DFT results

With r²SCAN, we obtain for Ca3Ag2Au4 (C2/m) a mean Bader effective charge QB of Ca of 1.45 e, a mean Bader effective charge QB of Ag of -0.34 e and a mean Bader effective charge QB of Au of -0.92 e.

Calculations on C3H12Ag2Br2N6S3 (P2/c) with r²SCAN+rVV10 yield a mean Bader effective charge QB of Ag of 0.43 e, a mean Bader effective charge QB of C of 1.05 e, a mean Bader effective charge QB of N of -1.31 e, a mean Bader effective charge QB of H of 0.47 e, a mean Bader effective charge QB of S of -0.15 e and a mean Bader effective charge QB of Br of -0.68 e.

Calculations on C9H13NO6 (P21) with r²SCAN+rVV10 yield a mean Bader effective charge QB of C of 0.75 e, a mean Bader effective charge QB of H of 0.11 e, a mean Bader effective charge QB of O of -1.18 e and a mean Bader effective charge QB of N of -1.14 e.

With r²SCAN+rVV10, we obtain for FrBaPS4 (Pnma) a mean Bader effective charge QB of Fr of 0.84 e, a mean Bader effective charge QB of Ba of 1.53 e, a mean Bader effective charge QB of P of 1.61 e and a mean Bader effective charge QB of S of -0.99 e.